Simulation summary

Within binary-encounter-Bethe (BEB) theory on G0W0 levels//ωB97X-D3(BJ), gaseous B2H6 (name: diborane) (remark: not checked against measurements) is found to have an electron collisional ionisation rate coefficient in a Maxwellian plasma with kT_e = 2 eV of 6.2e-17 m³/s, an electron collisional ionisation rate coefficient in a Maxwellian plasma with kT_e = 3 eV of 7.7e-16 m³/s, an electron collisional ionisation rate coefficient in a Maxwellian plasma with kT_e = 5 eV of 6.6e-15 m³/s and an electron collisional ionisation rate coefficient in a Maxwellian plasma with kT_e = 10 eV of 4e-14 m³/s.